Relaxed structures from a DFT study of Si on Te's site in Mg3CdTe4 (P-43m)

They can include metastable forms and reference structures, such as a clean host or a free molecule. Learned potentials proposed many of the starting structures, and made any amorphous part.

A periodic cell (Cd12Mg36SiTe47, atomic moments summing to 0.7 μB), relaxed in r2SCAN+rVV10:
96
Lattice="6.4584 12.9167 6.4584 6.4584 6.4584 -12.9167 -6.4584 12.9167 -6.4584" pbc="T T T"
Mg -0.018 16.196 -16.16
Mg 3.216 12.933 -16.144
Mg 3.227 25.824 -16.142
Te 1.651 17.847 -14.64
Te 4.805 27.474 -14.553
Mg 3.201 16.203 -12.98
Cd -0.033 12.946 -12.909
Cd -0.005 19.379 -12.922
Mg 3.227 22.605 -12.925
Cd 6.454 25.86 -12.906
Cd 6.374 6.687 -12.708
Te 4.813 11.268 -11.316
Te 1.637 14.589 -11.308
Te -1.638 17.744 -11.281
Te 4.807 17.747 -11.303
Te 1.631 21.014 -11.286
Te 8.088 21.02 -11.274
Te 4.808 24.212 -11.29
Te 8.087 27.5 -11.268
Mg 6.412 9.599 -9.782
Mg -0.024 9.704 -9.68
Mg 3.228 12.927 -9.716
Mg 6.441 16.143 -9.714
Mg 0.002 16.158 -9.682
Mg 3.229 19.381 -9.692
Mg 9.665 19.366 -9.689
Mg 6.441 22.616 -9.69
Mg 3.221 25.846 -9.687
Mg -3.276 12.913 -9.634
Te 8.073 11.196 -8.177
Te 4.8 8.071 -8.116
Te 1.655 11.279 -8.108
Te -1.62 14.544 -8.08
Te 4.83 14.538 -8.112
Te 1.645 17.745 -8.084
Te 8.06 17.735 -8.106
Te 4.806 21.024 -8.089
Te 11.218 21.02 -8.105
Te 1.626 24.209 -8.09
Te 8.051 24.235 -8.096
Te 4.814 27.502 -8.103
Mg -3.277 9.749 -6.462
Mg 3.224 9.673 -6.453
Cd 0.04 12.916 -6.461
Cd 6.474 12.861 -6.519
Mg 3.254 16.144 -6.466
Mg 9.655 16.143 -6.471
Cd 6.444 19.381 -6.464
Mg 9.636 22.616 -6.483
Cd -0.024 6.473 -6.446
Cd 0.031 19.407 -6.448
Mg 3.224 22.626 -6.444
Mg -3.136 16.078 -6.32
Si -4.817 14.478 -4.902
Te 8.069 14.52 -4.855
Te 1.645 8.067 -4.795
Te -1.62 11.299 -4.832
Te 4.836 11.268 -4.84
Te 1.666 14.553 -4.82
Te 11.219 17.74 -4.832
Te -1.572 17.765 -4.787
Te 4.816 17.753 -4.816
Te 8.065 21.024 -4.819
Te 1.632 21.057 -4.784
Te 4.799 24.231 -4.799
Mg -3.143 13.055 -3.3
Mg -0.005 3.222 -3.184
Mg 3.213 6.408 -3.175
Mg 0.002 9.69 -3.227
Mg 6.454 9.682 -3.222
Mg 3.254 12.906 -3.229
Mg 6.45 16.131 -3.244
Mg 0.068 16.168 -3.206
Mg 3.237 19.403 -3.217
Mg 9.633 19.355 -3.231
Mg 0.005 22.663 -3.167
Te -1.639 8.101 -1.638
Te 4.819 8.083 -1.63
Te 1.649 11.276 -1.636
Te -1.579 14.587 -1.617
Te 4.822 14.554 -1.627
Te 8.051 17.733 -1.62
Te 1.668 17.773 -1.598
Te 4.8 21.05 -1.607
Te 1.666 4.739 -1.533
Te 1.541 24.315 -1.522
Cd 0.006 6.456 -0.015
Mg 3.236 9.682 0.011
Cd 0.02 12.91 0.007
Cd 6.456 12.924 0.018
Mg 3.247 16.153 0.025
Mg 9.67 16.151 0.009
Te 1.635 8.083 1.635
Te 4.82 11.284 1.644
Te 8.087 14.561 1.656
Te 4.833 17.748 1.67

A periodic cell (Cd12Mg36SiTe47, charge +2), relaxed in r2SCAN+rVV10:
96
Lattice="6.4584 12.9167 6.4584 6.4584 6.4584 -12.9167 -6.4584 12.9167 -6.4584" pbc="T T T"
Mg 3.22 12.934 -16.152
Mg -0.005 16.255 -16.193
Te 4.794 14.598 -14.571
Te 1.575 17.789 -14.507
Te 4.775 27.446 -14.533
Mg 3.118 22.604 -12.97
Mg 3.083 9.815 -12.898
Cd 6.452 13.057 -12.884
Mg 3.204 16.145 -12.895
Cd 6.43 25.826 -12.896
Cd -0.03 19.388 -12.771
Cd 6.549 19.396 -12.814
Si 5.931 7.497 -11.857
Te 4.735 11.416 -11.355
Te 1.6 14.555 -11.3
Te 4.812 17.756 -11.299
Te 4.749 24.18 -11.342
Te 8.056 27.499 -11.277
Te 8.122 14.592 -11.246
Te -1.678 17.705 -11.219
Te 1.632 21.026 -11.23
Te 8.17 21.025 -11.184
Mg 6.018 9.515 -9.839
Mg 3.195 12.97 -9.662
Mg -0.017 16.099 -9.682
Mg 6.44 16.171 -9.699
Mg 3.205 19.342 -9.668
Mg 6.376 22.592 -9.736
Mg 3.222 25.848 -9.718
Mg 9.59 12.871 -9.636
Mg 9.709 19.344 -9.571
Te 7.936 11.047 -8.318
Te 8.029 24.219 -8.194
Te 4.809 27.55 -8.174
Te 1.65 11.269 -8.092
Te -1.654 14.451 -8.066
Te 4.846 14.549 -8.099
Te 1.6 17.691 -8.091
Te 8.034 17.775 -8.068
Te 4.793 20.999 -8.109
Te 1.64 24.239 -8.082
Te 4.716 8.007 -7.949
Te 11.309 20.994 -7.78
Mg -2.827 16.525 -6.774
Cd -5.223 12.711 -6.626
Cd 6.513 12.838 -6.572
Cd 6.471 25.908 -6.579
Mg 3.254 16.14 -6.472
Mg 9.685 16.223 -6.504
Cd 0.031 19.385 -6.473
Mg 3.224 22.613 -6.484
Mg 3.212 9.724 -6.38
Cd 0.117 12.92 -6.434
Cd 6.415 19.425 -6.42
Mg 3.216 29.031 -6.429
Te 4.932 24.186 -4.95
Te -1.632 11.273 -4.898
Te 8.124 14.54 -4.918
Te 1.619 8.076 -4.804
Te 4.87 11.308 -4.824
Te 1.688 14.552 -4.801
Te 4.819 17.727 -4.83
Te 11.292 18.024 -4.85
Te 1.673 20.972 -4.845
Te 8.085 21.026 -4.804
Te -1.583 17.774 -4.732
Mg 3.343 25.791 -3.405
Mg 6.436 16.07 -3.294
Mg -0.086 22.479 -3.316
Mg 3.226 6.492 -3.209
Mg 0.022 9.685 -3.228
Mg 6.453 9.707 -3.189
Mg 3.265 12.896 -3.206
Mg 0.084 16.139 -3.207
Mg 3.243 19.339 -3.218
Mg 6.445 22.604 -3.221
Mg 0.014 3.183 -3.098
Mg 9.538 19.381 -3.105
Mg -2.807 12.558 -2.821
Te 1.998 23.808 -1.976
Te 1.595 4.873 -1.572
Te 4.816 8.106 -1.599
Te 1.626 11.292 -1.624
Te -1.562 14.6 -1.566
Te 4.818 14.553 -1.618
Te 8.044 17.614 -1.622
Te 1.647 17.752 -1.583
Te 4.953 20.863 -1.637
Mg 3.243 9.737 0.027
Cd 6.468 12.942 0.005
Mg 3.252 16.147 0.03
Mg 3.363 22.381 -0.005
Cd 6.504 19.241 0.08
Te 4.834 11.33 1.677
Te 8.074 14.546 1.703
Te 4.84 17.674 1.743

A periodic cell (Cd12Mg36SiTe47, charge +4), relaxed in r2SCAN+rVV10 with forces of up to 0.15 eV/Å left:
96
Lattice="6.4584 12.9167 6.4584 6.4584 6.4584 -12.9167 -6.4584 12.9167 -6.4584" pbc="T T T"
Te 1.871 23.978 -14.756
Te 4.788 14.554 -14.584
Te 1.579 17.781 -14.568
Mg 3.183 16.135 -12.965
Cd -0.014 19.343 -12.834
Mg 3.262 22.563 -12.697
Te 4.816 11.315 -11.395
Te 1.611 14.552 -11.337
Te -1.677 17.716 -11.273
Te 4.782 17.728 -11.323
Te 4.851 24.241 -11.26
Te 1.606 20.969 -11.225
Mg 3.179 12.905 -9.78
Mg -0.033 16.096 -9.754
Mg 6.493 16.203 -9.71
Mg 3.239 19.344 -9.663
Mg -0.002 22.609 -9.653
Mg 9.681 25.765 -9.691
Mg 6.465 29.018 -9.708
Mg 6.42 22.606 -9.649
Mg 3.228 25.789 -9.622
Mg 5.98 10.019 -9.349
Te 1.676 11.247 -8.151
Te 4.824 14.539 -8.214
Te 4.788 7.986 -8.067
Te -1.595 14.455 -8.115
Te 1.616 17.658 -8.128
Te 8.102 17.773 -8.113
Te 4.799 20.987 -8.093
Te 1.623 24.164 -8.058
Te 8.074 24.185 -8.093
Te 4.818 27.477 -8.11
Mg -2.907 16.415 -6.826
Cd 0.3 19.666 -6.756
Mg 3.156 9.611 -6.484
Cd 0.104 12.869 -6.495
Mg 3.284 16.143 -6.504
Mg 9.646 16.152 -6.478
Cd 6.445 19.375 -6.471
Mg 9.614 22.578 -6.457
Cd 6.426 25.821 -6.491
Mg 3.253 22.599 -6.442
Cd 6.141 13.243 -6.169
Te 4.82 11.186 -4.882
Te -1.614 11.297 -4.899
Te 1.737 14.492 -4.888
Te 4.86 17.695 -4.853
Te 1.594 8.067 -4.822
Te 8.144 14.531 -4.806
Te 11.246 17.708 -4.791
Te 1.672 20.988 -4.774
Te 8.051 21.008 -4.831
Te 4.825 24.202 -4.829
Te -1.65 17.62 -4.659
Si -3.296 15.84 -3.475
Mg 3.17 6.423 -3.261
Mg -0.038 9.654 -3.269
Mg 9.606 19.368 -3.271
Mg 0.003 22.614 -3.268
Mg 3.206 25.833 -3.301
Mg 3.291 12.871 -3.245
Mg 0.31 16.113 -3.224
Mg 6.485 16.143 -3.215
Mg 3.319 19.332 -3.237
Mg 6.432 22.601 -3.243
Mg -2.989 12.692 -3.032
Te 4.755 8.078 -1.662
Te 1.636 11.25 -1.705
Te 4.84 14.522 -1.667
Te -1.605 14.681 -1.668
Te 1.68 24.176 -1.662
Te 1.565 4.831 -1.608
Te 8.085 17.744 -1.637
Te 1.697 17.785 -1.597
Te 4.823 21.019 -1.639
Te -1.584 21.052 -1.594
Cd -0.018 6.581 -0.038
Mg 3.251 9.73 0
Cd 6.459 12.921 -0.006
Mg 3.305 16.147 -0.031
Mg 9.679 16.142 -0.036
Cd 0.04 19.393 0.027
Cd 6.431 19.36 -0.023
Mg 3.214 22.552 0.004
Cd 0.252 12.705 0.204
Te 1.637 8.133 1.605
Te 4.821 11.306 1.637
Te 1.628 14.634 1.611
Te 8.102 14.555 1.6
Te 4.844 17.726 1.637
Te 1.661 20.991 1.66
Mg 3.279 6.666 3.219
Mg 3.197 12.95 3.181
Mg 6.485 16.121 3.176
Te 4.782 14.612 4.776
Cd 6.031 12.517 6.033

A periodic cell (Cd12Mg36SiTe47, charge -1, atomic moments summing to 0.3 μB), relaxed in r2SCAN+rVV10:
96
Lattice="6.4584 12.9167 6.4584 6.4584 6.4584 -12.9167 -6.4584 12.9167 -6.4584" pbc="T T T"
Cd 0.172 19.542 -19.153
Si 1.504 21.071 -17.669
Mg -0.001 16.205 -16.169
Mg 3.219 25.796 -16.145
Te 1.687 17.845 -14.674
Te 4.806 27.454 -14.564
Mg 3.198 16.202 -13
Cd 0.007 19.366 -12.978
Mg 3.225 22.593 -12.956
Te 4.773 11.303 -11.291
Te 1.632 14.594 -11.319
Te -1.618 17.74 -11.298
Te 4.813 17.729 -11.303
Te 1.632 20.999 -11.3
Te 4.816 24.188 -11.296
Mg 6.472 9.654 -9.772
Mg 3.206 12.931 -9.716
Mg -0.018 16.129 -9.686
Mg 6.444 16.129 -9.708
Mg 3.224 19.365 -9.705
Mg 9.701 19.369 -9.671
Mg -0.004 22.584 -9.697
Mg 6.456 22.598 -9.697
Mg 3.237 25.837 -9.694
Te 4.796 8.1 -8.1
Te 1.655 11.267 -8.103
Te 8.064 11.279 -8.092
Te -1.632 14.527 -8.084
Te 4.815 14.539 -8.102
Te 1.637 17.726 -8.104
Te 8.074 17.719 -8.108
Te 11.285 20.948 -8.071
Te 4.814 21.003 -8.1
Te 1.633 24.193 -8.101
Te 8.083 24.193 -8.097
Te 4.836 27.484 -8.109
Cd 0.013 12.891 -6.472
Cd 6.463 12.9 -6.469
Mg 3.232 16.135 -6.464
Mg 9.685 16.142 -6.459
Cd 0.007 19.361 -6.458
Cd 6.462 19.371 -6.462
Mg 3.232 22.607 -6.452
Mg 9.704 22.577 -6.484
Cd 6.451 25.841 -6.464
Mg 3.232 29.056 -6.457
Cd -0.003 6.45 -6.448
Mg 3.221 9.651 -6.45
Mg -3.212 15.92 -6.225
Te 11.268 17.734 -4.867
Te 1.651 8.041 -4.786
Te -1.608 11.257 -4.844
Te 4.818 11.266 -4.83
Te 1.643 14.542 -4.825
Te 8.085 14.542 -4.827
Te -1.603 17.73 -4.811
Te 4.819 17.736 -4.824
Te 1.637 21.008 -4.821
Te 8.087 21.008 -4.822
Te 4.82 24.208 -4.817
Mg -3.214 13.112 -3.494
Mg 9.707 19.351 -3.25
Mg 0 3.191 -3.154
Mg 3.21 6.365 -3.173
Mg 0.005 9.669 -3.235
Mg 3.237 12.902 -3.232
Mg 0.022 16.148 -3.208
Mg 6.465 16.141 -3.231
Mg 3.236 19.38 -3.22
Mg 0.002 22.605 -3.212
Mg 6.453 22.602 -3.227
Mg 3.197 25.797 -3.183
Te -1.622 14.542 -1.658
Te -1.627 8.083 -1.634
Te 4.819 8.066 -1.644
Te 1.644 11.264 -1.638
Te 4.826 14.545 -1.635
Te 1.661 17.742 -1.612
Te 8.09 17.739 -1.632
Te 4.823 21.012 -1.622
Te 1.576 24.206 -1.611
Te 1.695 4.7 -1.523
Cd 0.008 6.406 -0.016
Mg 3.234 9.665 -0.002
Cd 0 12.915 -0.014
Cd 6.468 12.916 0.013
Mg 3.249 16.141 0.025
Cd 0.004 19.387 0.004
Mg 3.204 22.636 -0.023
Te 1.633 8.072 1.627
Te 4.821 11.266 1.627
Te 1.639 14.537 1.638
Te 1.643 21.019 1.644
Te 8.102 14.549 1.652
Te 4.853 17.723 1.667
Mg 3.232 19.369 3.228

A periodic cell (Cd12Mg36SiTe47, charge +1, atomic moments summing to 1.1 μB), relaxed in r2SCAN+rVV10:
96
Lattice="6.4584 12.9167 6.4584 6.4584 6.4584 -12.9167 -6.4584 12.9167 -6.4584" pbc="T T T"
Te 1.618 17.755 -14.576
Mg 3.241 16.145 -12.932
Cd 0.012 19.372 -12.9
Mg 3.251 22.581 -12.909
Te 4.844 11.265 -11.325
Te 1.644 14.547 -11.293
Te -1.63 17.729 -11.293
Te 4.835 17.729 -11.294
Te 1.653 20.998 -11.287
Te 4.833 24.192 -11.297
Mg 6.408 9.72 -9.664
Mg 3.242 12.91 -9.698
Mg 0.011 16.145 -9.695
Mg 6.473 16.136 -9.697
Mg 3.247 19.364 -9.693
Mg 0.019 22.598 -9.698
Mg 6.459 22.596 -9.698
Mg 3.239 25.817 -9.697
Mg 6.468 29.032 -9.694
Te 4.843 8.057 -8.12
Te 8.135 11.237 -8.139
Te 1.652 11.266 -8.113
Te -1.632 14.517 -8.091
Te 4.846 14.531 -8.11
Te 1.653 17.724 -8.099
Te 8.101 17.737 -8.097
Te 4.831 21.003 -8.103
Te 1.645 24.193 -8.102
Te 8.088 24.201 -8.11
Te 4.822 27.464 -8.106
Mg 3.244 9.681 -6.468
Cd 0.047 12.91 -6.469
Cd 6.483 12.89 -6.489
Mg 3.257 16.134 -6.467
Mg 9.694 16.136 -6.478
Mg -3.162 16.176 -6.509
Cd 12.871 19.341 -6.502
Cd 0.026 19.376 -6.479
Cd 6.459 19.368 -6.47
Mg 3.239 22.598 -6.473
Mg 9.654 22.604 -6.469
Cd 6.457 25.83 -6.47
Mg 3.232 29.053 -6.47
Te -1.634 11.291 -4.864
Si -4.888 14.482 -4.909
Te 1.648 8.08 -4.833
Te 4.85 11.268 -4.846
Te 1.661 14.54 -4.835
Te 8.112 14.532 -4.845
Te -1.619 17.711 -4.82
Te 4.837 17.735 -4.832
Te 11.298 17.748 -4.808
Te 1.647 21.01 -4.818
Te 8.093 21.001 -4.833
Te 4.829 24.191 -4.834
Mg 3.235 25.829 -3.264
Mg 3.245 6.446 -3.232
Mg 0.011 9.684 -3.24
Mg -3.172 12.863 -3.201
Mg 3.257 12.905 -3.243
Mg 0.048 16.134 -3.236
Mg 6.463 16.127 -3.249
Mg -3.208 19.379 -3.25
Mg 3.245 19.362 -3.237
Mg 9.657 19.366 -3.234
Mg 0.001 22.603 -3.234
Mg 6.462 22.596 -3.243
Te -1.632 8.091 -1.657
Te 1.654 11.271 -1.653
Te -1.629 14.554 -1.669
Te 1.628 4.796 -1.622
Te 4.838 8.085 -1.647
Te 4.835 14.545 -1.645
Te 1.649 17.739 -1.636
Te 8.091 17.721 -1.646
Te -1.623 21.001 -1.643
Te 4.831 21.007 -1.648
Te 1.661 24.215 -1.621
Cd 0.015 6.481 -0.016
Mg 3.247 9.68 -0.01
Cd 0.023 12.895 -0.007
Cd 6.468 12.91 -0.017
Mg 3.245 16.138 -0.012
Cd 0.012 19.367 -0.007
Cd 6.464 19.368 -0.016
Mg 3.235 22.573 -0.008
Te 1.652 8.086 1.626
Te 4.839 11.278 1.626
Te 8.1 14.544 1.62
Te 1.647 14.55 1.627
Te 4.832 17.739 1.623
Te 1.643 21.002 1.629
Mg 3.234 12.9 3.216
Mg 6.472 16.144 3.193
Mg 3.234 19.365 3.215
Te 4.837 14.576 4.826

A periodic cell (Cd12Mg36SiTe47, charge +3, atomic moments summing to 0.4 μB), relaxed in r2SCAN+rVV10:
96
Lattice="6.4584 12.9167 6.4584 6.4584 6.4584 -12.9167 -6.4584 12.9167 -6.4584" pbc="T T T"
Te 4.534 21.214 -14.703
Te 1.603 17.741 -14.574
Te 4.857 27.531 -14.506
Mg 3.221 16.085 -12.99
Mg 3.239 9.683 -12.85
Mg -3.206 16.152 -12.938
Cd 0.001 19.385 -12.876
Cd 6.443 25.863 -12.866
Cd 6.675 19.123 -12.663
Mg 3.092 22.749 -12.716
Te 4.981 11.2 -11.276
Te 1.712 14.482 -11.311
Te 8.066 14.605 -11.268
Te -1.592 17.702 -11.284
Te 4.73 17.721 -11.3
Te 8.041 21.095 -11.306
Te 1.592 21.003 -11.21
Te 4.845 24.227 -11.216
Mg 0.058 16.077 -9.769
Mg 3.243 6.514 -9.682
Mg 3.321 12.845 -9.724
Mg 6.422 16.179 -9.663
Mg 3.212 19.376 -9.65
Mg 9.62 19.421 -9.724
Mg 6.466 29 -9.694
Mg 6.425 22.616 -9.601
Mg 3.206 25.827 -9.629
Mg 6.653 9.864 -9.52
Mg 9.573 13.094 -9.527
Te 4.988 8.103 -8.179
Te -1.527 14.421 -8.168
Te 1.727 11.212 -8.144
Te 4.765 14.591 -8.106
Te 1.61 17.681 -8.089
Te 8.087 17.762 -8.105
Te 4.797 20.985 -8.064
Te 1.606 24.171 -8.068
Te 8.131 24.169 -8.064
Te 4.838 27.455 -8.081
Te 8.048 11.519 -7.85
Cd 12.498 18.978 -6.87
Mg -2.996 16.17 -6.748
Cd 0.235 19.657 -6.732
Cd 0.012 6.469 -6.454
Mg 3.32 9.627 -6.511
Cd 0.167 12.86 -6.513
Cd 6.472 25.812 -6.471
Mg 9.625 16.144 -6.44
Mg 3.24 16.165 -6.418
Cd 6.458 19.371 -6.446
Mg 3.22 22.596 -6.44
Cd 6.288 13.115 -6.267
Te 1.719 8.055 -4.852
Te -1.529 11.211 -4.942
Te 4.763 11.274 -4.796
Te 1.633 14.551 -4.816
Te 4.84 17.738 -4.809
Te 11.258 17.709 -4.779
Te 1.628 20.993 -4.761
Te 8.094 21 -4.821
Te 4.844 24.17 -4.842
Te 8.096 14.601 -4.73
Te -1.892 17.614 -4.633
Si -3.461 15.641 -3.77
Mg 0.055 9.608 -3.28
Mg 3.236 25.814 -3.321
Mg 3.222 6.364 -3.25
Mg 6.401 9.712 -3.199
Mg -2.996 12.58 -3.15
Mg 3.244 12.95 -3.202
Mg 0.116 16.166 -3.212
Mg 6.482 16.215 -3.165
Mg 3.264 19.338 -3.206
Mg -0.021 22.64 -3.249
Mg 6.462 22.59 -3.236
Te -1.596 8.069 -1.673
Te 1.619 11.277 -1.676
Te 1.695 24.185 -1.653
Te 1.619 4.764 -1.598
Te 4.716 8.093 -1.638
Te 4.835 14.576 -1.632
Te 1.616 17.774 -1.596
Te 8.147 17.797 -1.613
Te 4.836 20.998 -1.644
Cd 0.015 6.494 0.013
Mg 3.217 9.734 0.043
Cd 6.455 12.932 -0.011
Mg 3.26 16.171 -0.017
Mg 3.225 22.523 -0.006
Te 4.805 11.335 1.646
Te 8.116 14.553 1.603
Te 4.847 17.736 1.627
Te 1.665 20.986 1.665
Mg 6.488 16.125 3.171
Mg 3.248 19.323 3.24
Te 4.783 14.605 4.776

A periodic cell (Cd6Mg18SiTe23, charge +2), relaxed in r2SCAN+rVV10:
48
Lattice="6.4584 -6.4584 6.4584 6.4584 -6.4584 -6.4584 6.4584 12.9167 0" pbc="T T T"
Te 11.451 4.903 -4.948
Te 8.206 1.614 -4.811
Te 11.495 -1.558 -4.671
Mg 6.116 -3.122 -3.559
Mg 6.565 3.198 -3.255
Mg 12.873 3.189 -3.3
Mg 9.776 6.405 -3.296
Mg 9.708 -0.021 -3.166
Mg 10.026 -6.826 -2.826
Te 8.052 -1.843 -1.879
Te 4.858 -4.818 -1.734
Te 8.181 4.8 -1.656
Te 14.354 4.907 -1.668
Te 8.188 11.063 -1.747
Te 11.371 -4.814 -1.621
Te 14.631 -1.694 -1.579
Te 4.959 1.575 -1.64
Te 11.309 1.618 -1.609
Te 11.162 -10.964 -1.355
Mg 3.855 3.531 -0.18
Mg 9.606 -3.287 -0.065
Cd 6.65 -0.136 -0.132
Mg 16.257 -3.224 0.044
Cd 0.579 -0.144 0.012
Cd 12.933 -0.064 -0.032
Mg 9.75 3.243 0.023
Mg 9.765 9.594 -0.015
Cd 6.749 6.454 0.106
Cd 12.822 6.542 0.051
Cd 12.873 -6.404 0.19
Mg 15.808 3.452 0.176
Si 13.156 -10.616 0.445
Te 4.824 -1.549 1.537
Te 11.297 -1.779 1.58
Te 8.148 1.538 1.596
Te 10.93 -7.753 1.668
Te 7.963 -4.71 1.675
Te 14.495 1.54 1.67
Te 11.303 4.834 1.719
Te 8.288 8.101 1.787
Mg 10.057 0.178 2.976
Mg 6.304 -3.188 3.209
Mg 12.845 3.097 3.248
Mg 6.619 3.164 3.251
Mg 9.469 -6.248 3.393
Mg 9.816 6.426 3.434
Te 11.348 1.489 4.972
Te 7.808 -2.2 5.434

A periodic cell (Cd12Mg36SiTe47, charge +4), relaxed in r2SCAN+rVV10:
96
Lattice="6.4584 12.9167 6.4584 6.4584 6.4584 -12.9167 -6.4584 12.9167 -6.4584" pbc="T T T"
Te 1.884 23.981 -14.856
Te 1.563 17.749 -14.549
Mg 3.178 16.1 -12.956
Cd -0.013 19.351 -12.826
Mg 3.246 22.574 -12.769
Te 4.776 11.329 -11.406
Te 4.775 17.748 -11.361
Te 1.588 14.559 -11.308
Te -1.664 17.706 -11.275
Te 1.622 20.992 -11.252
Te 4.836 24.222 -11.299
Mg 3.161 12.913 -9.767
Mg -0.04 16.116 -9.709
Mg 6.481 16.226 -9.735
Mg 3.251 19.366 -9.684
Mg 0.013 22.618 -9.662
Mg 6.414 22.606 -9.673
Mg 6.458 29 -9.713
Mg 3.236 25.776 -9.638
Mg 5.953 10.026 -9.377
Te 4.828 14.551 -8.23
Te 4.796 7.99 -8.072
Te 1.687 11.237 -8.135
Te -1.616 14.488 -8.066
Te 1.642 17.685 -8.136
Te 8.098 17.779 -8.124
Te 4.803 21 -8.096
Te 1.635 24.166 -8.059
Te 8.064 24.189 -8.114
Te 4.818 27.46 -8.114
Cd 12.49 18.974 -6.88
Cd 0.299 19.666 -6.742
Mg -2.996 16.292 -6.595
Mg 3.167 9.599 -6.468
Cd 0.112 12.888 -6.509
Mg 3.298 16.159 -6.511
Mg 9.645 16.169 -6.484
Cd 6.446 19.381 -6.475
Mg 9.593 22.576 -6.477
Cd 6.437 25.819 -6.486
Mg 3.231 29.046 -6.491
Mg 3.264 22.608 -6.436
Cd 6.141 13.265 -6.175
Te -1.57 11.25 -4.93
Te 4.838 11.196 -4.892
Te 1.75 14.504 -4.897
Te 4.874 17.697 -4.851
Te 1.635 8.026 -4.807
Te 8.157 14.531 -4.814
Te 11.247 17.709 -4.785
Te 1.684 21 -4.77
Te 8.055 21.007 -4.83
Te 4.836 24.205 -4.816
Te -1.536 17.758 -4.698
Si -3.233 15.948 -3.614
Mg -0.014 9.614 -3.279
Mg 3.303 12.881 -3.256
Mg 0.334 16.154 -3.256
Mg 9.607 19.367 -3.265
Mg 0.014 22.628 -3.266
Mg 3.228 25.843 -3.279
Mg 3.202 6.386 -3.22
Mg 6.501 16.143 -3.216
Mg 3.326 19.335 -3.238
Mg 6.441 22.599 -3.235
Mg -2.914 12.522 -2.981
Te -1.656 14.693 -1.791
Te -1.66 8.093 -1.664
Te 4.773 8.092 -1.667
Te 1.634 11.26 -1.733
Te 4.859 14.52 -1.671
Te 1.689 24.183 -1.653
Te 1.615 4.778 -1.555
Te 8.1 17.737 -1.631
Te 1.713 17.784 -1.587
Te 4.841 21.004 -1.634
Te -1.579 21.072 -1.59
Cd 0.003 6.544 -0.043
Mg 3.254 9.747 -0.02
Cd 6.478 12.923 -0.001
Mg 3.326 16.141 -0.028
Cd 6.447 19.349 -0.011
Cd 0.035 19.392 0.019
Mg 3.217 22.532 -0.006
Cd 0.238 12.725 0.155
Te 1.629 8.156 1.583
Te 4.825 11.309 1.632
Te 1.621 14.631 1.588
Te 8.114 14.553 1.614
Te 4.858 17.72 1.651
Te 1.661 20.985 1.655
Mg 3.303 6.714 3.188
Mg 3.193 12.953 3.168
Mg 6.5 16.121 3.199
Mg 3.236 19.317 3.227
Te 4.778 14.606 4.777

A periodic cell (Cd6Mg18SiTe23, charge +4), relaxed in r2SCAN+rVV10:
48
Lattice="6.4584 -6.4584 6.4584 6.4584 -6.4584 -6.4584 6.4584 12.9167 0" pbc="T T T"
Te 11.236 4.806 -4.783
Te 11.193 -1.719 -4.682
Si 9.489 -3.445 -3.457
Mg 9.673 0.238 -3.254
Mg 12.894 3.217 -3.265
Mg 9.591 6.431 -3.262
Mg 9.982 -6.836 -2.966
Mg 6.052 -2.973 -2.978
Te 11.236 -4.67 -1.753
Te 8.222 -1.713 -1.763
Te 11.236 -11.236 -1.653
Te 4.799 1.527 -1.709
Te 8.096 11.201 -1.658
Te 14.591 -1.607 -1.626
Te 11.313 1.647 -1.631
Te 8.069 4.744 -1.635
Te 14.481 4.816 -1.648
Te 11.226 8 -1.64
Mg 3.499 3.507 -0.378
Cd 6.666 6.649 -0.226
Mg 16.137 -3.211 -0.003
Cd 12.905 -0.029 -0.04
Mg 15.992 3.134 -0.021
Mg 9.764 3.267 -0.028
Cd 12.856 6.404 0.011
Mg 9.611 9.577 -0.011
Cd 13.067 -6.635 0.193
Mg 9.68 -3.233 0.166
Cd 6.311 0.172 0.18
Te 11.157 -8.103 1.535
Te 4.837 -1.728 1.541
Te 8.049 -4.873 1.58
Te 14.481 -4.758 1.593
Te 11.29 -1.625 1.635
Te 8.188 1.602 1.56
Te 14.475 1.577 1.632
Te 11.283 4.805 1.666
Te 8.06 8.058 1.676
Mg 9.562 -6.499 3.177
Mg 6.449 -3.329 3.17
Mg 12.865 -3.223 3.225
Mg 9.699 -0.023 3.205
Mg 6.719 3.233 3.187
Mg 12.872 3.156 3.212
Mg 9.698 6.448 3.204
Te 7.998 -1.627 4.743
Te 11.207 1.6 4.845
Cd 12.51 6.064 6.064
